First-principles data

We ran TASK on N on O's site near the interface of amorphous Al2O3 on β-Ga2O3(-201) (1.1 Å into the β-Ga2O3 from interface 1) (remark: one site in one model; the same calculation in HSE06 missed its lab check) and found that its ε(+1/0) − E_VBM(β-Ga2O3) is 0.13 eV and its ε(0/-1) − E_VBM(β-Ga2O3) is 2.24 eV.
When an O vacancy near the interface of amorphous SiO2 on β-Ga2O3(-201) (1.7 Å into the β-Ga2O3 from interface 1, at a site bonded to 3 Ga) is calculated with HSE06 hybrid DFT (remark: one site in one model; a metastable level; a nearby site is lower; a lower state of another sort isn't counted; not converged with the cell's size; this method missed its lab check), the ε(+2/+1) − E_VBM(β-Ga2O3) is 3.15 eV, the transition level below conduction band of β-Ga2O3 (+2/+1) is 1.05 eV, the (+2/+1) charge transition level above the VBM of amorphous SiO2 is 4.00 eV and the trap depth below the conduction band of amorphous SiO2, +2/+1 transition is 3.48 eV.